Calculated properties

Formula & Symmetry & Method & Result \\
\hline
WP$_3$O$_9$ & Cc & r2SCAN+U & rms atomic displacement of tungsten per Cartesian direction at 0 K 0.030 Å; rms atomic displacement of phosphorus per Cartesian direction at 0 K 0.041 Å; rms atomic displacement of oxygen per Cartesian direction at 0 K 0.063 Å \\
Tl$_3$AsS$_3$ & R3m & r2SCAN+rVV10 & rms atomic displacement of thallium per Cartesian direction at 0 K 0.048 Å; rms atomic displacement of arsenic per Cartesian direction at 0 K 0.047 Å; rms atomic displacement of sulfur per Cartesian direction at 0 K 0.063 Å \\
3R-NbS2 & R3m & r2SCAN+rVV10 & rms atomic displacement of niobium per Cartesian direction at 0 K 0.035 Å; rms atomic displacement of sulfur per Cartesian direction at 0 K 0.047 Å \\
PdSi4P4 & P1 & r²SCAN & rms atomic displacement of palladium per Cartesian direction at 0 K 0.037 Å; rms atomic displacement of silicon per Cartesian direction at 0 K 0.049 Å; rms atomic displacement of phosphorus per Cartesian direction at 0 K 0.047 Å \\
LaSeO$_4$F & C2/m & r²SCAN & rms atomic displacement of lanthanum per Cartesian direction at 0 K 0.035 Å; rms atomic displacement of selenium per Cartesian direction at 0 K 0.038 Å; rms atomic displacement of oxygen per Cartesian direction at 0 K 0.070 Å; rms atomic displacement of fluorine per Cartesian direction at 0 K 0.077 Å \\
Al$_2$MnSe$_2$S$_2$ & C2 & r²SCAN & rms atomic displacement of manganese per Cartesian direction at 0 K 0.051 Å; rms atomic displacement of aluminum per Cartesian direction at 0 K 0.053 Å; rms atomic displacement of selenium per Cartesian direction at 0 K 0.045 Å; rms atomic displacement of sulfur per Cartesian direction at 0 K 0.054 Å \\
BaTi2O5 & C2 & r²SCAN & rms atomic displacement of barium per Cartesian direction at 0 K 0.036 Å; rms atomic displacement of titanium per Cartesian direction at 0 K 0.039 Å; rms atomic displacement of oxygen per Cartesian direction at 0 K 0.057 Å \\
Zn(OH)2 & P212121 & r²SCAN & rms atomic displacement of zinc per Cartesian direction at 0 K 0.048 Å; rms atomic displacement of oxygen per Cartesian direction at 0 K 0.064 Å; rms atomic displacement of hydrogen per Cartesian direction at 0 K 0.126 Å \\
Ag2AlBS4 & I-4 & r²SCAN & rms atomic displacement of silver per Cartesian direction at 0 K 0.052 Å; rms atomic displacement of aluminum per Cartesian direction at 0 K 0.051 Å; rms atomic displacement of boron per Cartesian direction at 0 K 0.060 Å; rms atomic displacement of sulfur per Cartesian direction at 0 K 0.050 Å \\
Cd$_2$HgSe$_3$ & Cc & r2SCAN+rVV10 & rms atomic displacement of mercury per Cartesian direction at 0 K 0.049 Å; rms atomic displacement of cadmium per Cartesian direction at 0 K 0.049 Å; rms atomic displacement of selenium per Cartesian direction at 0 K 0.047 Å \\
NaO$_3$ & Imm2 & r²SCAN & rms atomic displacement of sodium per Cartesian direction at 0 K 0.071 Å; rms atomic displacement of oxygen per Cartesian direction at 0 K 0.076 Å \\
SnV4O12 & C2 & r²SCAN & rms atomic displacement of tin per Cartesian direction at 0 K 0.036 Å; rms atomic displacement of vanadium per Cartesian direction at 0 K 0.044 Å; rms atomic displacement of oxygen per Cartesian direction at 0 K 0.068 Å \\
KBPO4F & Cc & r²SCAN & rms atomic displacement of potassium per Cartesian direction at 0 K 0.063 Å; rms atomic displacement of boron per Cartesian direction at 0 K 0.053 Å; rms atomic displacement of phosphorus per Cartesian direction at 0 K 0.042 Å; rms atomic displacement of oxygen per Cartesian direction at 0 K 0.059 Å; rms atomic displacement of fluorine per Cartesian direction at 0 K 0.065 Å \\
Rh$_3$CuCa$_2$O$_8$ & Cm & r²SCAN & rms atomic displacement of calcium per Cartesian direction at 0 K 0.048 Å; rms atomic displacement of copper per Cartesian direction at 0 K 0.045 Å; rms atomic displacement of rhodium per Cartesian direction at 0 K 0.031 Å; rms atomic displacement of oxygen per Cartesian direction at 0 K 0.053 Å \\
BaCrTeO6 & C2 & r²SCAN & rms atomic displacement of barium per Cartesian direction at 0 K 0.039 Å; rms atomic displacement of chromium per Cartesian direction at 0 K 0.039 Å; rms atomic displacement of tellurium per Cartesian direction at 0 K 0.031 Å; rms atomic displacement of oxygen per Cartesian direction at 0 K 0.058 Å \\
Zr$_3$CN$_2$ & Immm & r²SCAN & rms atomic displacement of zirconium per Cartesian direction at 0 K 0.032 Å; rms atomic displacement of carbon per Cartesian direction at 0 K 0.051 Å; rms atomic displacement of nitrogen per Cartesian direction at 0 K 0.052 Å \\
Cd2Si2As3P & C2 & r²SCAN & rms atomic displacement of cadmium per Cartesian direction at 0 K 0.045 Å; rms atomic displacement of silicon per Cartesian direction at 0 K 0.049 Å; rms atomic displacement of arsenic per Cartesian direction at 0 K 0.042 Å; rms atomic displacement of phosphorus per Cartesian direction at 0 K 0.049 Å \\
Mo$_2$MgO$_4$ & Fd-3m & r2SCAN+U & rms atomic displacement of magnesium per Cartesian direction at 0 K 0.049 Å; rms atomic displacement of molybdenum per Cartesian direction at 0 K 0.033 Å; rms atomic displacement of oxygen per Cartesian direction at 0 K 0.053 Å \\
ScFeSr$_2$O$_5$ & Cmc2$_1$ & r2SCAN+U & rms atomic displacement of strontium per Cartesian direction at 0 K 0.039 Å; rms atomic displacement of iron per Cartesian direction at 0 K 0.039 Å; rms atomic displacement of scandium per Cartesian direction at 0 K 0.041 Å; rms atomic displacement of oxygen per Cartesian direction at 0 K 0.057 Å \\
tetragonal Ag$_2$BeGeSe$_4$ & No. 82 & r²SCAN & rms atomic displacement of silver per Cartesian direction at 0 K 0.054 Å; rms atomic displacement of beryllium per Cartesian direction at 0 K 0.072 Å; rms atomic displacement of germanium per Cartesian direction at 0 K 0.042 Å; rms atomic displacement of selenium per Cartesian direction at 0 K 0.045 Å \\
Cu(BF4)2 & C2/m & r2SCAN+rVV10 & rms atomic displacement of copper per Cartesian direction at 0 K 0.053 Å; rms atomic displacement of boron per Cartesian direction at 0 K 0.062 Å; rms atomic displacement of fluorine per Cartesian direction at 0 K 0.071 Å \\
In$_2$Zn$_3$Se$_6$ & R3 & r2SCAN+rVV10 & rms atomic displacement of zinc per Cartesian direction at 0 K 0.050 Å; rms atomic displacement of indium per Cartesian direction at 0 K 0.042 Å; rms atomic displacement of selenium per Cartesian direction at 0 K 0.044 Å \\
Co$_7$Nb$_2$ & Fmmm & r²SCAN & rms atomic displacement of niobium per Cartesian direction at 0 K 0.037 Å; rms atomic displacement of cobalt per Cartesian direction at 0 K 0.041 Å \\
OsCoBaO$_6$ & P312 & r2SCAN+U & rms atomic displacement of barium per Cartesian direction at 0 K 0.040 Å; rms atomic displacement of cobalt per Cartesian direction at 0 K 0.036 Å; rms atomic displacement of osmium per Cartesian direction at 0 K 0.028 Å; rms atomic displacement of oxygen per Cartesian direction at 0 K 0.057 Å \\